DFT results

Formula & Case & Functional & Remark & Energy of the lowest-energy bound state located relative to the separated reactants [eV] & Energy change from the most tightly bound state found to the separated products [eV] \\
\hline
alpha-AlF$_3$ (01$\bar{1}$2), 5-fold coordinated site & ligand transfer F* + Al(CH3)3 → CH3* + AlF(CH3)2, which hands CH3 to a top Al atom (originally bonded to 5 F), 1.92 nm² cell & rev-vdW-DF2//r2SCAN+rVV10 & not checked against measurements & -2.11 & 2.73 \\
fluorinated α-Al2O3(0001), with 10.2 F per nm² & ligand transfer F* + GeCl4 → Cl* + GeFCl3, which hands Cl to a top Al atom (originally bonded to 2 O and 2 F), 1.37 nm² cell & r2SCAN+rVV10 & not checked against measurements; the starting site has a lower form & -0.66 & 0.94 \\